Crystal, Symmetry, System, Theory, Remark, Result
Ga₄S₂SeTe, P3m1, "aluminum on the gallium site (Al_Ga) (site 4 of 4), substitution level 1/16", PBE+D3(BJ), -, calculated max. energy gap near E_F 0.348 eV; calculated energy gap between occupied and unoccupied states 0.348 eV
S₄SnV, P2/m, "2D slab, 2-layer-thick film", PBE+D3(BJ), -, magnetic moment 0.1 μB/atom
O₇PSc₃, R3m, -, DFT (PBEsol), -, a 8.290 Å; c-axis lattice parameter 7.200 Å
N₅Sc₄Y(110) surface, I4/m, 20.4 Å thick film, DFT (PBE), -, calculated min. direct gap 0.250 eV
AlNbO₄, Pnc2, "silicon on the aluminum site (Si_Al), substitution level 1/4", DFT (PBEsol), -, a 4.829 Å; unit-cell parameter b 4.580 Å; c-axis lattice parameter 5.392 Å; mean dopant–neighbour distance over the 6 closest atoms 1.818 Å; ΔV_atom/V_atom -1.291 %
Si7Ge, R3, -, MS2, -, electronic density of states near the Fermi level (within about 0.4 eV) 0.054 states/eV per atom
Cr2TiS4, C2/m, "(001) surface, 15.8 Å film", AM05, doubtful: it includes the strain energy of another functional's geometry, surface energy σ 0.4 J/m²
TaW(110) surface, Cmme, 6.6 Å thick film, DFT (r2SCAN), -, work function Φ 4.0 eV